the aqueous reaction H2O + Ti(OH)3(OTi(OH)3) → Ti(OH)4 + Ti(OH)4, undissociated molecules at 1 mol/L in pure water, no explicit solvent by LC-ωPBE-D3(BJ)/SMD//B3LYP-D4 (remark: checked against only a few measurements) => Gibbs energy of reaction at 25 °C 12.0 kJ/mol
ZrN [Fm3̄m, no. 225], slip by 1/2[1-10] on (110), 2% biaxial compressive strain in the plane by r²SCAN (remark: not checked against measurements) => unstable stacking fault energy (relaxed only along the normal) 1505 mJ/m², fraction of the slip at the energy's maximum (relaxed only along the normal) 0.39, greatest restoring stress (relaxed only along the normal) 24.15 GPa
fluorinated (110)-oriented rutile SnO₂ with a surface fluorine concentration of 9.3 atoms nm⁻², reaction Sn(hfac)4* → Sn vacancy + Sn(hfac)4(g) at a top Sn atom (originally bonded to 5 O and 1 F), 1.29 nm² surface cell by ωB97M-V//r²SCAN+rVV10 (remark: not checked against measurements; a state may be metastable; crowded by its periodic images; sensitive to the slab's thickness; the last uptake includes an O atom's return to its site) => desorption energy of the etch product 2.04 eV
amorphous Al₂O₃ with 7.2 OH per 100 Å² of surface, reaction O-[C3H9Si]* + MoO2Cl2 → O-MoOCl2(O[C3H9Si])* at a full inhibitor layer of chlorotrimethylsilane (bound by SiMe3Cl + H* → SiC3H9* + HCl; 2.7 per nm²), 1.11 nm² supercell, gas pressure 10 Pa by transition-state theory on r²SCAN+rVV10 (remark: not checked against measurements; one patch of a glass that a learned potential made; the product can fall back, so it assumes a further step that takes 1 s; the slab has a lower form; with estimated vibrations) => log10 of the net rate per site in s⁻¹, ignoring competing reactions (250 °C) -9.8, log10 of the net rate per site in s⁻¹, ignoring competing reactions (400 °C) -10.6, log10 of the net rate per site in s⁻¹, ignoring competing reactions (550 °C) -11.3